Computed values

* C40 titanium disilicide(11-20) surface [P6_222], t_film = 8.6 Å: r2SCAN mean distance to the nearest neighbour 2.521 Å, distance between the film's outermost nuclei 7.018 Å, shortest distance between two atoms 2.471 Å
* BaSr2CaO4 [P4/mmm]: PBEsol (remark: doubtful: two programs disagree under PBEsol) hole mass (harmonic mean over directions) 0.810 m_e, energy of mixing from Sr3CaO4 and Ba3CaO4 in the Pm-3m structure 30.64 meV/atom
* La6In2NF [Fm-3m], Pb incorporated on the In sublattice (Pb_In), 1 of 8 replaced: MS-PBEl density of states within about 0.4 eV of the Fermi level 0.725 states/eV per atom
* Ag4Cu(100) surface [P4/nmm], t_film = 4.3 Å: HSE06 density of states within about 0.2 eV of the Fermi level 0.257 states/eV per atom
* BaSrMgIn [F-43m], Ag substituting for Mg, 1 in 8: r2SCAN+SOC (remark: doubtful: it includes the strain energy of another functional's geometry) substitution energy -0.2 eV
* Sr2IrZn7 [P-4m2], neutral Zn vacancy (V_Zn) (site 3 of 5), 30 atoms per supercell: PBEsol density of states within about 0.4 eV of the Fermi level 0.491 states/eV per atom
* Hf2WIrO8 [Cmmm], neutral B interstitial, 24-atom cell, from the pure elements: vdW-DF-cx (remark: doubtful: it includes the strain energy of another functional's geometry) defect formation energy 0.3 eV
* Ag3TiF7 [R3m], neutral F self-interstitial (F_i), 33-atom supercell, referenced to the pure elements: PBEsol defect formation energy -0.9 eV
* diniobium carbide [P-3m1], Mn incorporated on the Nb sublattice (Mn_Nb), 1 of 18 replaced: r2SCAN (remark: doubtful) net spin moment of the cell 2.628 μB
* SrCaMg6 [P4/mmm]: LAK (remark: doubtful: it includes the strain energy of another functional's geometry) energy of formation 0.0 eV per atom
* Sc6AlGaO [F-43m]: LDA bulk modulus 88 GPa
* Y6SiAs2Se3 [C2/m], neutral Se vacancy (V_Se) (site 2 of 2), 36-atom supercell, referenced to the pure elements: r2SCAN defect formation energy 4.7 eV